DFT results

With r²SCAN, we obtain for Co5NiPt4 (#47) a DOS at the Fermi level of 0.65 per eV per atom.

Calculations on C4GaTi6 (#63) with r²SCAN yield a DOS at the Fermi level of 0.41 per eV per atom.

With r2SCAN+rVV10, we obtain for Se2Te4V3 (#12) a DOS at the Fermi level of 0.35 per eV per atom.

Calculations on Ir2NbNi4Ta (#38) with r²SCAN yield a DOS at the Fermi level of 0.32 per eV per atom.

With r²SCAN, we obtain for Ca2Ge3Ir4Zr (#115) a DOS at the Fermi level of 0.46 per eV per atom.

Calculations on PtCu2Au (Fm-3m) with r²SCAN yield a DOS at the Fermi level of 0.31 per eV per atom.

Calculations on Ca2GdO3 (#164) with r²SCAN yield a DOS at the Fermi level of 0.17 per eV per atom.

With r²SCAN, we obtain for Ni5Si3Y2 (#72) a DOS at the Fermi level of 0.56 per eV per atom.

With r²SCAN, we obtain for As3Mo2 (#12) a DOS at the Fermi level of 0.36 per eV per atom.

With r2SCAN+rVV10, we obtain for 1T-CoTe2 a DOS at the Fermi level of 0.45 per eV per atom.

With r²SCAN, we obtain for As2AuY (#64) a DOS at the Fermi level of 0.15 per eV per atom.

Calculations on CoPt2Al4 (R-3m) with r²SCAN yield a DOS at the Fermi level of 0.18 per eV per atom.